DFT results

compound, case, theory, remark, result
Y_Al substitutional defect in an Ru(0001)/amorphous Al2O3/Ru(0001) metal-insulator-metal stack, "2.4 Å from the electrode's outer plane at interface 1, at a site bonded to 3 O + 2 Ru, 10.5×10¹³ per cm²", r²SCAN, one site in one model, "number of Bader electrons that the electrode gains from the defect 0.05; length of the Y atom's shortest bond, to O 2.060 Å; Bader charge of the Y atom 2.02 e"
(101) surface of α-cristobalite SiO2 with a single-silanol density of 4.9 nm⁻², "etch step (*CH2)SiF3 + HF(g) → *CH3 + SiF4(g) (HF breaking the last Si-C back bond), 1.63 nm² cell", HSE06-D3(BJ)//r²SCAN+rVV10 with a ωB97M-V cluster correction, not checked against measurements, "adsorption energy before reaction (negative if bound) -0.58 eV; reaction energy (from the separated reactants to the separated products) -1.00 eV; reaction energy (from the separated reactants to the adsorbed products, before desorption) -1.21 eV; desorption energy of the gaseous product 0.21 eV"